Calculated properties

When La7Ni8InO16(O2)8 (P1, triclinic) is calculated with r2SCAN+U, the calculated band gap is 1.00 eV. When BiF3 (P63/mmc, hexagonal) is calculated with r2SCAN+D4, the magnetic moment is 0.00 μB/atom. When Lu2HfSnS6 (Pm) is calculated with r2SCAN+rVV10, the ΔHf is -1.73 eV atom⁻¹. We ran HSE06, as a correction to r2SCAN+rVV10 on GaClF2(100) (P21/c, monoclinic) (remark: the crystal distorts in a learned potential) and found that its ionisation energy calculated with HSE06 is 9.44 eV and its depth of the HSE06 conduction band minimum below the vacuum level is 3.48 eV. We ran r2SCAN on RhPO4 (Cmcm, orthorhombic) and found that its shear elastic modulus is 82 GPa and its modulus of elasticity is 207 GPa. When TaZnGa2(001) (Cmmm, orthorhombic) is calculated with PBEsol, the surface formation energy is 1.59 J m⁻². When Fe2Si (P-3m1) is calculated with r2SCAN, the B0 is 242 GPa. We ran r2SCAN on Mg2InSbO6 (R3, rhombohedral) and found that its B0 is 167 GPa.